Relaxed structures from a DFT study of these cases:
- Fe on Ga's site with added H near the interface of amorphous SiO2 on amorphous InGaZnO4
- Fe on Ga's site near the interface of amorphous SiO2 on amorphous InGaZnO4

They can include metastable forms and reference structures, such as a clean host or a free molecule. Learned potentials proposed many of the starting structures, and made any amorphous part.

A periodic cell (FeGa19In20O150Si35Zn20, charge +2, net moment 1 μB), relaxed in r2SCAN:
245
Lattice="11 0 0 0 11 0 0 0 26.3236" pbc="T T T"
O 6.889 4.553 0.004
Si 9.331 10.101 0.119
O 4.732 10.285 0.116
O 7.637 9.985 0.198
O 6.736 1.905 0.43
O 9.789 0.558 0.511
O 1.56 7.474 0.516
Zn 8.861 2.16 0.572
O 4.654 3.756 0.589
Zn 0.454 5.793 0.575
Ga 6.282 0.166 0.724
O 2.143 2.517 0.733
O 2.067 10.413 0.813
In 5.412 5.814 0.911
O 9.55 6.026 1.002
O 6.643 7.491 1.159
O 10.015 9.037 1.173
Zn 3.019 3.89 1.947
In 8.633 7.585 1.888
Ga 0.918 8.748 1.866
In 1.856 1.012 2.175
O 9.099 3.235 2.17
O 1.078 4.754 2.214
O 6.041 10.831 2.499
Zn 4.585 9.421 2.632
O 4.309 5.441 2.678
O 2.698 8.481 2.829
Ga 10.716 3.634 2.884
O 10.975 7.5 3.092
O 0.708 10.276 3.145
O 6.034 2.885 3.203
O 3.479 10.964 3.318
O 0.515 2.071 3.424
Zn 7.874 2.472 3.386
O 3.175 2.579 3.436
Zn 3.67 7.026 3.724
O 8.174 8.576 3.678
Ga 5.557 4.555 3.779
Zn 7.395 10.315 3.835
O 7.019 5.672 3.917
Zn 0.824 5.936 3.876
In 5.005 1.251 3.977
Ga 2.23 9.857 4.138
O 8.549 0.857 4.224
O 5.129 8.282 4.221
O 10.367 4.546 4.537
In 10.623 0.622 4.666
Zn 6.838 7.459 4.822
In 9.98 8.194 4.784
O 2.42 6.176 4.961
Ga 2.499 2.226 5.118
In 8.409 4.967 5.348
O 6.171 10.966 5.275
O 1.722 0.577 5.414
O 4.766 4.631 5.451
O 7.276 3.217 5.668
O 2.638 9.042 5.706
O 10.554 9.857 5.79
O 4.207 1.911 5.906
O 8.617 6.974 5.87
Zn 5.033 9.392 5.904
O 0.218 7.03 6.138
In 7.859 1.24 6.332
O 10.044 1.854 6.345
O 1.821 3.566 6.278
Ga 3.132 4.969 6.257
Zn 10.806 3.645 6.35
Ga 1.937 7.536 6.502
Ga 5.622 3.534 6.714
O 6.197 8 6.865
In 1.945 10.487 7.243
O 9.381 4.812 7.366
O 3.19 6.441 7.422
Ga 9.989 6.659 7.495
O 8.105 10.528 7.521
Ga 4.463 0.98 7.611
O 6.08 1.872 7.622
Zn 9.97 9.855 7.635
O 4.247 10.151 7.557
O 6.435 4.958 7.768
O 3.922 3.904 7.864
Zn 5.268 6.637 7.949
Ga 7.486 8.81 7.902
O 2.711 1.24 8.237
O 1.633 8.601 8.201
O 9.195 8.132 8.313
Zn 10.278 1.642 8.358
Ga 2.317 3.02 8.38
O 8.431 2.296 8.516
O 0.279 10.979 8.484
Ga 7.9 4.108 8.603
O 0.489 3.237 8.73
O 0.399 6.149 8.763
Ga 6.759 1.554 9.394
In 2.317 6.962 9.416
O 4.44 7.573 9.524
O 6.824 9.096 9.618
O 5.005 0.725 9.687
Zn 4.771 4.074 9.732
Ga 10.791 4.687 9.653
In 4.747 9.607 9.679
O 6.574 3.372 10
O 8.918 4.974 9.993
Zn 0.882 9.611 9.969
O 3.069 3.044 10.193
O 3.548 5.538 10.6
O 6.463 6.208 10.724
O 2.829 10.078 10.699
In 3.09 1.104 10.838
O 7.576 0.773 10.854
In 8.276 9.813 10.875
O 10.271 10.337 10.857
O 1.403 7.981 11.112
O 0.576 4.954 11.314
Fe 7.972 5.795 11.309
O 9.754 2.526 11.429
Ga 4.773 6.732 11.384
Zn 2.413 4.23 11.543
O 8.95 7.069 11.728
Ga 10.57 0.899 11.832
O 1.271 1.586 11.941
In 7.738 2.619 11.865
O 4.763 8.488 12.055
O 5.756 2.585 12.522
In 0.332 6.827 12.461
Zn 10.673 3.79 12.611
O 7.687 4.71 12.552
In 2.733 9.015 12.713
O 7.621 9.419 12.82
O 3.629 1.019 12.918
O 4.601 5.677 13.117
O 9.899 0.045 13.405
O 2.262 6.884 13.439
Si 5.078 1.442 13.532
O 2.465 4.16 13.468
Ga 5.778 9.148 13.53
O 5.975 0.09 13.61
Zn 8.55 7.898 13.619
O 10.435 8.385 13.602
O 10.298 5.46 13.654
O 1.362 10.206 13.744
Zn 7.924 0.162 13.881
Si 3.14 5.602 13.929
In 1.932 1.902 13.975
O 8.223 2.109 14.024
O 10.888 2.628 14.117
In 5.743 4.085 14.104
Si 10.83 9.882 14.117
O 6.656 7.7 14.398
O 4.095 9.217 14.495
O 4.892 2.34 14.842
Si 9.507 2.528 14.973
Si 9.819 5.433 15.204
O 8.7 6.634 15.373
O 9.153 4.008 15.54
O 6.483 5.21 15.53
O 3.494 5.59 15.503
Si 7.044 6.682 15.62
O 10.344 9.966 15.673
O 2.084 1.966 15.949
O 0.089 5.696 16.138
Si 4.078 9.665 16.08
O 9.763 1.508 16.189
O 5.407 10.569 16.249
O 7.904 10.77 16.391
O 2.762 10.484 16.497
Si 9.518 10.975 16.639
O 6.682 7.331 17.041
Si 2.471 0.969 17.134
O 4.443 3.723 17.061
Si 3.613 5.088 17.057
O 4.269 8.416 17.068
Si 6.527 0.167 17.228
O 6.323 1.764 17.382
O 2.111 4.921 17.638
Si 0.599 5.502 17.656
Si 5.294 7.47 17.886
O 3.789 1.4 17.992
Si 4.976 2.498 17.955
O 4.477 6.088 17.991
O 1.262 0.889 18.198
O 9.916 10.735 18.167
O 0.586 6.99 18.29
O 10.596 4.532 18.476
O 6.509 10.5 18.698
Si 10.915 0.69 19.042
O 10.077 2.057 19.257
O 5.782 8.062 19.315
O 5.364 3.062 19.425
O 2.618 8.09 19.601
Si 1.17 7.372 19.738
Si 10.347 3.562 19.755
Si 5.896 9.592 19.891
O 4.363 9.951 20.286
O 3.136 4.001 20.414
O 0.265 0.022 20.455
O 0.183 8.389 20.511
O 1.35 6.01 20.575
O 0.669 3.494 20.669
Si 4.714 3.841 20.673
O 9.123 4.107 20.689
O 5.279 5.354 20.864
Si 3.35 8.827 20.854
Si 1.788 4.552 21.089
O 6.738 9.773 21.248
Si 0.624 9.724 21.335
O 4.075 7.666 21.741
O 2.203 9.598 21.692
O 4.96 3.011 22.036
Si 5.032 6.404 22.071
Si 8.832 3.971 22.276
O 6.496 6.962 22.428
O 7.542 3.048 22.54
O 1.945 4.679 22.687
O 10.853 9.82 22.73
Si 6.767 10.372 22.775
O 6.084 0.835 22.863
O 8.915 8.05 22.87
Si 6.115 2.432 23
O 10.172 3.425 22.997
O 8.561 5.415 23.029
O 8.348 10.616 23.089
Si 7.87 6.887 23.229
O 4.388 5.563 23.332
Si 9.452 9.492 23.416
O 6.098 9.384 23.848
Si 2.939 5.046 23.89
O 5.782 2.876 24.532
Si 10.579 3.433 24.567
O 2.368 6.332 24.718
O 0.744 2.342 24.819
O 2.984 3.691 24.802
O 7.586 6.924 24.841
O 9.712 9.469 25.005
O 2.834 9.079 25.078
O 2.995 0.916 25.156
O 10.911 4.92 25.18
O 9.136 3.165 25.309
Si 2.249 2.367 25.431
In 8.716 5.265 25.626
In 6.2 8.453 25.631
Si 2.756 7.562 25.697
Si 3.139 10.461 25.907
Si 5.956 3.216 26.099
O 4.313 7.281 26.181

A periodic cell (FeGa19In20O150Si35Zn20, charge +2, net moment 1 μB), relaxed in r2SCAN:
245
Lattice="11 0 0 0 11 0 0 0 26.3236" pbc="T T T"
Si 9.319 10.092 0.137
O 4.744 10.279 0.111
O 7.629 9.978 0.246
O 6.739 1.9 0.362
O 9.788 0.556 0.481
O 1.582 7.476 0.514
Zn 8.86 2.157 0.558
O 4.671 3.743 0.555
Zn 0.471 5.802 0.59
Ga 6.277 0.178 0.73
O 2.169 2.517 0.747
O 2.079 10.418 0.814
In 5.426 5.791 0.892
O 9.564 6.023 1.013
O 6.665 7.459 1.146
O 10.027 9.041 1.184
In 8.643 7.583 1.896
Ga 0.935 8.754 1.873
Zn 3.029 3.896 1.964
In 1.862 1.013 2.187
O 9.102 3.237 2.152
O 1.089 4.753 2.215
O 6.037 10.864 2.507
O 4.322 5.437 2.666
Zn 4.589 9.445 2.651
O 2.711 8.495 2.83
Ga 10.72 3.634 2.873
O 10.993 7.499 3.09
O 0.721 10.287 3.144
O 6.043 2.899 3.201
O 3.479 10.984 3.334
O 0.51 2.07 3.419
Zn 7.884 2.482 3.384
O 3.179 2.602 3.466
Zn 3.688 7.035 3.714
O 8.184 8.602 3.666
Ga 5.575 4.57 3.784
Zn 7.399 10.337 3.84
O 7.036 5.688 3.895
Zn 0.833 5.933 3.887
In 5.005 1.277 3.992
Ga 2.232 9.868 4.15
O 8.559 0.875 4.23
O 5.143 8.295 4.22
O 10.377 4.543 4.525
In 10.631 0.637 4.686
Zn 6.851 7.479 4.815
In 9.985 8.191 4.777
O 2.441 6.181 4.95
Ga 2.513 2.244 5.152
In 8.43 4.99 5.331
O 6.173 10.991 5.278
O 1.73 0.599 5.443
O 4.802 4.669 5.467
O 7.292 3.248 5.669
O 2.672 9.05 5.702
O 8.61 6.993 5.85
O 10.61 9.846 5.758
O 4.222 1.945 5.93
Zn 5.032 9.414 5.912
O 0.226 6.998 6.119
In 7.852 1.262 6.337
O 1.83 3.596 6.303
Ga 3.157 4.995 6.263
O 10.036 1.874 6.364
Zn 10.811 3.66 6.356
Ga 1.939 7.547 6.485
Ga 5.658 3.574 6.735
O 6.215 8.033 6.862
O 9.39 4.828 7.344
In 1.992 10.498 7.27
O 3.218 6.475 7.412
O 8.163 10.526 7.447
Ga 10.033 6.651 7.516
Ga 4.489 1.035 7.642
O 6.115 1.931 7.647
Zn 10.011 9.845 7.593
O 4.245 10.206 7.552
O 6.451 4.965 7.84
O 3.934 3.937 7.877
Zn 5.287 6.676 7.938
Ga 7.52 8.836 7.888
O 1.589 8.59 8.143
O 2.712 1.299 8.264
O 9.224 8.133 8.295
Zn 10.274 1.651 8.373
Ga 2.316 3.088 8.389
O 0.284 10.994 8.463
O 8.432 2.321 8.593
Ga 7.954 4.141 8.634
O 0.488 3.24 8.767
O 0.454 6.136 8.771
In 2.349 7.019 9.409
Ga 6.754 1.648 9.472
O 4.468 7.653 9.486
O 5.002 0.802 9.645
O 6.854 9.214 9.581
Zn 4.78 4.142 9.734
Ga 10.865 4.702 9.719
In 4.774 9.688 9.708
Zn 0.797 9.613 9.93
O 8.994 5.022 9.969
O 6.559 3.432 10.138
O 3.043 3.112 10.234
O 2.716 10.092 10.467
O 3.639 5.61 10.588
In 2.983 1.119 10.68
O 6.602 6.448 10.701
In 8.241 9.905 10.908
O 10.234 10.417 10.854
O 7.462 0.848 10.992
O 1.384 8.018 11.087
Fe 8.037 5.836 11.283
Ga 4.851 6.902 11.314
O 0.68 4.937 11.375
O 9.695 2.534 11.523
Zn 2.556 4.335 11.64
O 9.073 7.097 11.758
Ga 10.545 0.935 11.887
O 4.805 8.741 11.915
O 1.313 1.504 12.055
In 7.63 2.667 12.067
In 0.309 6.872 12.448
O 3.805 0.421 12.5
O 7.928 4.768 12.498
Zn 10.713 3.761 12.641
In 2.769 9.223 12.589
O 7.622 9.445 12.838
O 5.643 2.537 12.875
O 4.658 6.286 13.084
Si 4.897 1.161 13.425
O 9.92 0.027 13.456
O 2.94 4.451 13.538
O 2.179 7.146 13.505
Ga 5.763 9.14 13.519
Zn 8.53 7.88 13.592
O 10.43 5.418 13.683
O 10.437 8.384 13.672
O 5.99 0.051 13.841
Zn 7.939 0.136 13.939
Si 3.286 6.05 13.902
O 1.367 10.246 13.862
In 1.823 1.444 14.145
O 8.262 2.057 14.084
O 10.937 2.572 14.149
Si 10.813 9.863 14.193
O 6.622 7.711 14.381
In 4.874 3.803 14.491
O 4.069 9.213 14.497
O 3.979 1.863 14.595
Si 9.552 2.489 15.008
O 6.384 5 15.026
Si 9.804 5.403 15.171
O 8.572 6.484 15.209
Si 6.904 6.457 15.391
O 3.6 5.873 15.519
O 9.215 3.966 15.569
O 10.332 9.954 15.747
O 1.684 1.73 16.129
Si 4.064 9.58 16.096
O 10.969 5.816 16.182
O 9.759 1.492 16.254
O 5.38 10.469 16.358
O 7.886 10.784 16.431
O 2.769 10.39 16.598
Si 9.501 10.969 16.702
O 4.372 3.758 16.775
O 6.573 6.927 16.902
Si 3.56 5.198 17.012
O 4.269 8.274 17.008
Si 6.498 0.187 17.229
O 6.194 1.796 17.203
Si 2.358 0.837 17.257
O 2.061 4.938 17.515
Si 0.543 5.529 17.649
Si 4.884 2.552 17.821
Si 5.317 7.359 17.828
O 3.688 1.498 17.944
O 4.424 6.019 18.095
O 9.88 10.702 18.232
O 0.574 6.986 18.336
O 1.327 0.633 18.479
O 10.609 4.508 18.479
O 6.527 10.653 18.752
O 5.917 8.098 19.143
Si 10.872 0.61 19.161
O 5.296 3.234 19.219
O 10.108 2.032 19.253
O 2.62 8.053 19.608
Si 10.372 3.535 19.754
Si 1.17 7.353 19.778
Si 5.939 9.592 19.834
O 4.389 9.902 20.195
O 3.145 4.014 20.425
Si 4.735 3.886 20.592
O 1.341 5.986 20.604
O 0.203 8.372 20.566
O 0.068 10.99 20.626
O 0.696 3.457 20.663
O 9.154 4.087 20.689
O 5.295 5.39 20.824
Si 3.364 8.829 20.826
Si 1.789 4.53 21.11
O 6.742 9.713 21.221
Si 0.625 9.698 21.41
O 2.233 9.65 21.641
O 4.102 7.686 21.727
O 5.079 2.975 21.876
Si 5.038 6.407 22.061
Si 8.874 3.955 22.28
O 6.5 6.944 22.441
O 7.609 3.003 22.544
O 1.932 4.646 22.706
Si 6.822 10.343 22.737
O 6.133 0.807 22.81
Si 6.159 2.406 22.938
O 8.933 8.015 22.851
O 10.944 9.699 22.856
O 10.223 3.435 22.999
O 8.568 5.394 23.02
O 8.416 10.583 23.002
Si 7.882 6.865 23.23
O 4.377 5.535 23.286
Si 9.474 9.443 23.428
O 6.179 9.381 23.846
Si 2.938 5.041 23.891
O 5.763 2.865 24.454
Si 10.608 3.44 24.576
O 2.386 6.343 24.699
O 0.764 2.342 24.837
O 2.997 3.695 24.811
O 7.611 6.916 24.84
O 9.635 9.423 25.025
O 2.849 9.082 25.074
O 3.016 0.92 25.161
O 10.937 4.925 25.191
O 9.16 3.169 25.302
Si 2.27 2.368 25.447
In 8.737 5.263 25.637
In 6.228 8.451 25.637
Si 2.775 7.565 25.693
Si 3.152 10.462 25.911
Si 5.954 3.208 26.029
O 6.886 4.545 26.25
O 4.334 7.274 26.163

A periodic cell (FeGa19In20O150Si35Zn20, charge +2, net moment 1 μB), relaxed in r2SCAN:
245
Lattice="11 0 0 0 11 0 0 0 26.3236" pbc="T T T"
Si 9.306 10.08 0.138
O 4.732 10.268 0.105
O 7.615 9.964 0.245
O 6.722 1.887 0.36
O 9.771 0.545 0.483
O 1.566 7.464 0.516
Zn 8.842 2.146 0.563
O 4.654 3.732 0.552
Zn 0.455 5.789 0.592
Ga 6.263 0.164 0.73
O 2.155 2.505 0.747
O 2.07 10.407 0.816
In 5.409 5.779 0.892
O 9.548 6.012 1.014
O 6.646 7.447 1.148
O 10.012 9.029 1.187
In 8.626 7.571 1.896
Ga 0.921 8.739 1.877
Zn 3.013 3.882 1.965
In 1.851 1.001 2.19
O 9.083 3.223 2.158
O 1.073 4.739 2.217
O 6.022 10.846 2.506
O 4.306 5.423 2.666
Zn 4.577 9.427 2.657
O 2.699 8.479 2.833
Ga 10.703 3.62 2.875
O 10.981 7.485 3.093
O 0.71 10.272 3.146
O 6.025 2.882 3.196
O 3.468 10.967 3.338
O 0.495 2.056 3.418
Zn 7.867 2.474 3.398
O 3.163 2.585 3.467
Zn 3.673 7.019 3.719
O 8.169 8.584 3.668
Ga 5.559 4.554 3.781
Zn 7.388 10.321 3.838
O 7.02 5.671 3.9
Zn 0.819 5.917 3.89
In 4.994 1.26 3.993
O 8.546 0.857 4.23
O 5.129 8.277 4.227
Ga 2.22 9.852 4.152
O 10.362 4.53 4.527
In 10.618 0.622 4.685
Zn 6.838 7.462 4.82
In 9.97 8.173 4.78
O 2.426 6.165 4.955
Ga 2.501 2.229 5.155
In 8.412 4.973 5.34
O 6.161 10.973 5.278
O 1.716 0.584 5.446
O 4.783 4.645 5.463
O 7.279 3.223 5.655
O 2.653 9.035 5.706
O 10.586 9.833 5.76
O 4.211 1.929 5.932
O 8.595 6.978 5.854
Zn 5.023 9.397 5.918
O 0.212 6.985 6.125
In 7.841 1.241 6.335
O 1.816 3.579 6.309
Ga 3.145 4.98 6.268
O 10.023 1.859 6.364
Zn 10.796 3.646 6.354
Ga 1.926 7.531 6.492
Ga 5.641 3.548 6.726
O 6.204 8.018 6.872
O 9.379 4.81 7.346
In 1.98 10.483 7.272
O 3.203 6.458 7.418
Ga 10.018 6.634 7.521
O 8.145 10.516 7.469
Ga 4.479 1.016 7.644
O 6.107 1.909 7.643
Zn 9.996 9.832 7.596
O 4.231 10.189 7.553
O 6.439 4.944 7.816
O 3.923 3.92 7.879
Ga 7.509 8.819 7.899
Zn 5.287 6.654 7.952
O 1.579 8.575 8.152
O 2.702 1.284 8.269
O 9.214 8.12 8.299
Zn 10.262 1.639 8.371
Ga 2.304 3.074 8.392
O 0.273 10.98 8.463
O 8.423 2.31 8.595
Ga 7.926 4.128 8.64
O 0.477 3.223 8.779
O 0.433 6.122 8.783
In 2.339 7.001 9.415
Ga 6.751 1.619 9.466
O 4.458 7.637 9.489
O 4.996 0.78 9.645
O 6.846 9.185 9.597
Zn 4.771 4.133 9.737
Ga 10.841 4.683 9.724
In 4.766 9.669 9.71
Zn 0.787 9.6 9.929
O 8.964 5.02 9.966
O 6.543 3.402 10.123
O 3.033 3.1 10.237
O 2.707 10.078 10.474
O 3.627 5.599 10.593
O 6.573 6.341 10.639
In 2.974 1.106 10.677
In 8.237 9.884 10.915
O 10.227 10.408 10.857
O 7.46 0.833 10.995
O 1.369 8.008 11.091
Fe 8.054 5.864 11.292
Ga 4.871 6.878 11.31
O 0.662 4.937 11.38
O 9.686 2.536 11.517
Zn 2.542 4.325 11.639
O 9.009 7.167 11.731
Ga 10.534 0.933 11.879
O 4.807 8.722 11.919
In 7.616 2.672 12.049
O 1.302 1.5 12.054
O 3.797 0.412 12.499
O 7.883 4.776 12.485
In 0.318 6.871 12.466
Zn 10.702 3.759 12.642
In 2.769 9.219 12.588
O 5.632 2.532 12.87
O 7.615 9.448 12.854
O 4.658 6.264 13.085
Si 4.886 1.158 13.423
O 9.915 0.031 13.454
O 2.922 4.445 13.538
O 2.18 7.144 13.512
Ga 5.753 9.139 13.524
Zn 8.522 7.9 13.634
O 10.388 5.429 13.669
O 10.428 8.384 13.673
O 5.977 0.05 13.847
Zn 7.927 0.147 13.927
Si 3.284 6.04 13.901
O 1.361 10.241 13.86
In 1.812 1.444 14.143
O 8.253 2.062 14.072
O 10.928 2.581 14.153
Si 10.807 9.866 14.191
O 6.609 7.706 14.389
In 4.869 3.801 14.483
O 4.059 9.207 14.498
O 3.966 1.864 14.589
Si 9.538 2.49 15.003
O 6.379 4.993 15.036
Si 9.787 5.402 15.17
O 8.56 6.489 15.225
Si 6.889 6.452 15.4
O 3.596 5.863 15.518
O 9.197 3.966 15.566
O 10.319 9.952 15.743
O 1.669 1.722 16.127
Si 4.051 9.572 16.098
O 9.742 1.49 16.247
O 10.966 5.804 16.17
O 5.369 10.457 16.363
O 7.874 10.777 16.433
O 2.756 10.383 16.598
Si 9.488 10.967 16.699
O 4.365 3.75 16.773
O 6.556 6.923 16.909
Si 3.551 5.187 17.011
O 4.25 8.264 17.009
Si 6.487 0.178 17.232
O 6.184 1.786 17.204
Si 2.346 0.83 17.256
O 2.05 4.924 17.508
Si 0.534 5.519 17.642
Si 4.874 2.544 17.821
Si 5.298 7.352 17.833
O 3.676 1.491 17.941
O 4.407 6.01 18.098
O 9.87 10.699 18.227
O 0.569 6.978 18.326
O 1.316 0.63 18.48
O 10.596 4.503 18.473
O 6.515 10.645 18.755
O 5.897 8.092 19.148
Si 10.86 0.606 19.159
O 10.095 2.028 19.249
O 5.285 3.225 19.219
O 2.609 8.05 19.605
Si 10.358 3.531 19.751
Si 1.16 7.346 19.77
Si 5.925 9.586 19.839
O 4.375 9.899 20.201
O 3.132 4.003 20.424
Si 4.722 3.877 20.592
O 1.332 5.979 20.597
O 0.189 8.364 20.556
O 0.053 10.982 20.624
O 0.682 3.452 20.659
O 9.141 4.081 20.688
O 5.279 5.382 20.825
Si 3.35 8.823 20.826
Si 1.777 4.524 21.107
O 6.73 9.704 21.223
Si 0.608 9.688 21.406
O 2.216 9.641 21.64
O 4.086 7.678 21.727
O 5.066 2.965 21.876
Si 5.022 6.398 22.062
Si 8.86 3.946 22.279
O 6.484 6.934 22.442
O 7.596 2.992 22.54
O 1.917 4.641 22.702
Si 6.808 10.333 22.74
O 6.119 0.798 22.811
Si 6.146 2.397 22.938
O 8.917 8.004 22.853
O 10.928 9.686 22.852
O 10.207 3.425 23
O 8.551 5.384 23.021
O 8.402 10.573 23.006
Si 7.865 6.854 23.232
O 4.361 5.526 23.286
Si 9.459 9.432 23.43
O 6.164 9.37 23.847
Si 2.922 5.032 23.891
O 5.751 2.858 24.453
Si 10.592 3.427 24.578
O 2.369 6.332 24.7
O 0.749 2.33 24.837
O 2.98 3.684 24.808
O 7.594 6.903 24.842
O 9.626 9.412 25.026
O 2.832 9.071 25.075
O 3.001 0.909 25.16
O 10.921 4.913 25.193
O 9.145 3.156 25.304
Si 2.255 2.357 25.446
In 8.721 5.251 25.638
In 6.21 8.44 25.639
Si 2.758 7.554 25.694
Si 3.139 10.451 25.911
Si 5.939 3.196 26.029
O 4.317 7.263 26.163
O 6.872 4.532 26.253

A periodic cell (FeGa19In20O150Si35Zn20, charge +2, net moment 1 μB), relaxed in r2SCAN:
245
Lattice="11 0 0 0 11 0 0 0 26.3236" pbc="T T T"
O 6.885 4.536 0.017
Si 9.333 10.078 0.126
O 4.741 10.268 0.12
O 7.638 9.949 0.208
O 6.73 1.881 0.427
O 9.778 0.537 0.524
O 1.556 7.46 0.518
Zn 8.856 2.141 0.557
O 4.652 3.734 0.597
Zn 0.444 5.781 0.57
Ga 6.292 0.141 0.737
O 2.16 2.493 0.74
O 2.089 10.395 0.828
In 5.393 5.79 0.915
O 9.535 6.019 0.988
O 6.595 7.489 1.17
O 10.016 9.018 1.187
In 8.595 7.577 1.844
Ga 0.937 8.717 1.875
Zn 3.028 3.853 1.966
In 1.906 0.988 2.194
O 9.09 3.221 2.153
O 1.084 4.719 2.195
O 6.07 10.79 2.517
Zn 4.621 9.368 2.647
O 4.316 5.404 2.701
O 2.74 8.441 2.834
Ga 10.718 3.597 2.854
O 0.03 7.454 3.093
O 6.034 2.839 3.202
O 0.747 10.232 3.153
O 3.522 10.922 3.347
O 0.5 2.022 3.379
Zn 7.881 2.441 3.372
O 3.176 2.533 3.47
O 8.175 8.514 3.669
Ga 5.559 4.504 3.797
Zn 3.683 6.987 3.763
Zn 7.446 10.274 3.835
O 7.023 5.621 3.941
Zn 0.865 5.876 3.859
In 5.05 1.198 4.013
Ga 2.267 9.81 4.146
O 8.564 0.836 4.22
O 5.15 8.243 4.258
O 10.382 4.49 4.518
In 10.642 0.575 4.617
Zn 6.854 7.409 4.828
In 9.984 8.102 4.758
O 2.424 6.122 4.989
Ga 2.557 2.155 5.174
O 6.249 10.914 5.314
O 1.728 0.522 5.437
In 8.415 4.907 5.354
O 4.775 4.565 5.472
O 7.276 3.153 5.665
O 2.668 8.995 5.715
O 10.444 9.815 5.72
O 4.256 1.828 5.945
O 8.638 6.932 5.899
Zn 5.077 9.353 5.939
O 0.229 7.04 6.162
In 7.869 1.193 6.349
O 1.839 3.494 6.31
Zn 10.827 3.52 6.291
Ga 3.143 4.911 6.285
O 10.055 1.714 6.383
Ga 1.961 7.502 6.538
Ga 5.656 3.491 6.752
O 6.219 7.951 6.89
O 9.45 4.664 7.271
In 2.071 10.444 7.278
O 3.234 6.401 7.429
Ga 10.058 6.465 7.474
Zn 9.989 10.157 7.509
O 4.311 10.094 7.601
O 8.11 10.374 7.626
Ga 4.539 0.918 7.695
O 6.141 1.822 7.668
O 6.497 4.929 7.766
O 3.961 3.866 7.886
Zn 5.256 6.569 7.922
Ga 7.524 8.664 7.948
O 1.685 8.565 8.205
O 2.788 1.211 8.285
Ga 2.359 2.986 8.441
O 0.37 10.978 8.449
Zn 10.352 1.679 8.453
O 8.482 2.248 8.537
O 8.905 7.499 8.559
Ga 7.947 4.079 8.669
O 0.498 6.06 8.712
O 0.54 3.211 8.836
In 2.375 6.941 9.441
Ga 6.85 1.5 9.456
O 4.533 7.551 9.519
O 5.12 0.61 9.726
Ga 10.774 4.695 9.7
Zn 4.816 4.041 9.796
O 7.108 8.695 9.826
In 4.804 9.545 9.842
O 8.928 5.146 9.891
O 6.619 3.341 9.992
Zn 0.94 9.661 10.002
Fe 8.028 6.863 10.126
O 3.129 3.028 10.236
O 3.637 5.53 10.604
O 2.863 10.106 10.739
O 10.381 10.525 10.807
O 7.664 0.75 10.923
O 6.663 6.196 10.921
In 3.108 1.118 10.957
O 1.426 8.005 11.059
In 8.465 9.81 11.099
O 0.581 5.024 11.334
O 9.712 2.661 11.41
Ga 4.909 6.703 11.417
O 9.071 7.576 11.398
Zn 2.402 4.262 11.533
Ga 10.573 1.055 11.855
In 7.68 2.736 11.893
O 1.278 1.726 11.961
O 4.789 8.519 12.021
O 5.65 2.532 12.404
In 0.214 6.936 12.363
Zn 10.545 3.943 12.625
In 2.72 8.986 12.748
O 7.526 4.669 12.86
O 3.555 1.042 13.032
O 7.599 9.473 12.959
O 4.569 5.733 13.126
O 9.854 0.097 13.343
O 2.192 6.914 13.401
Si 5.045 1.496 13.53
O 2.439 4.215 13.463
Zn 8.442 7.756 13.459
O 5.91 0.127 13.642
O 10.157 5.604 13.622
O 10.314 8.417 13.574
Ga 5.767 9.181 13.557
O 1.296 10.165 13.679
Zn 7.862 0.215 13.943
Si 3.102 5.663 13.919
In 1.909 2.09 14.003
O 8.181 2.148 14.037
O 10.828 2.719 14.089
In 5.8 4.172 14.096
Si 10.758 9.907 14.064
O 6.575 7.622 14.302
O 4.072 9.207 14.504
O 4.934 2.444 14.817
Si 9.462 2.593 14.971
Si 9.739 5.52 15.2
O 8.617 6.694 15.42
O 9.094 4.076 15.516
O 3.422 5.661 15.498
Si 6.958 6.731 15.624
O 10.299 10.034 15.627
O 6.368 5.27 15.661
O 2.033 2.091 15.98
O 0.033 5.74 16.119
Si 4.02 9.717 16.074
O 9.74 1.57 16.181
O 5.374 10.579 16.258
O 2.718 10.592 16.41
O 7.87 10.834 16.38
Si 9.489 0.029 16.612
Si 3.571 5.141 17.041
O 6.568 7.515 16.973
Si 2.431 1.046 17.117
O 4.383 3.766 17.068
O 4.128 8.504 17.118
Si 6.489 0.205 17.226
O 6.28 1.802 17.365
O 2.068 4.967 17.626
Si 0.554 5.537 17.636
Si 4.939 2.542 17.942
Si 5.208 7.555 17.867
O 3.757 1.437 17.983
O 4.436 6.148 17.968
O 9.891 10.768 18.138
O 1.234 0.922 18.191
O 0.546 7.014 18.298
O 10.559 4.556 18.46
O 6.475 10.55 18.705
Si 10.884 0.713 19.026
O 10.044 2.078 19.255
O 5.726 8.108 19.305
O 5.346 3.09 19.415
O 2.591 8.113 19.614
Si 10.321 3.586 19.739
Si 1.145 7.386 19.741
Si 5.862 9.63 19.891
O 4.333 9.989 20.311
O 0.234 0.029 20.435
O 3.117 4.003 20.417
O 0.155 8.396 20.523
O 0.646 3.513 20.649
O 1.341 6.026 20.582
Si 4.698 3.861 20.666
O 9.108 4.13 20.693
O 5.246 5.38 20.855
Si 3.324 8.853 20.864
Si 1.769 4.561 21.082
O 6.715 9.787 21.247
Si 0.593 9.741 21.328
O 2.169 9.619 21.7
O 4.056 7.694 21.753
O 4.963 3.035 22.03
Si 5.005 6.422 22.069
Si 8.826 3.97 22.278
O 6.477 6.958 22.436
O 7.543 3.038 22.543
O 1.922 4.667 22.685
O 10.813 9.847 22.72
Si 6.735 10.373 22.779
O 6.059 0.84 22.865
O 8.898 8.044 22.88
Si 6.107 2.438 22.995
O 10.171 3.424 22.994
O 8.544 5.407 23.054
O 8.311 10.607 23.122
Si 7.849 6.883 23.238
O 4.362 5.571 23.326
Si 9.43 9.491 23.423
O 6.055 9.384 23.846
Si 2.919 5.039 23.884
O 5.779 2.878 24.531
Si 10.577 3.42 24.563
O 2.341 6.323 24.714
O 0.742 2.331 24.829
O 2.976 3.686 24.804
O 7.564 6.921 24.853
O 9.715 9.453 25.01
O 2.834 9.067 25.082
O 2.997 0.902 25.16
O 10.903 4.905 25.183
O 9.131 3.146 25.299
Si 2.252 2.356 25.435
In 8.705 5.246 25.609
In 6.165 8.442 25.622
Si 2.745 7.547 25.692
Si 3.147 10.448 25.911
Si 5.954 3.199 26.1
O 4.3 7.252 26.171
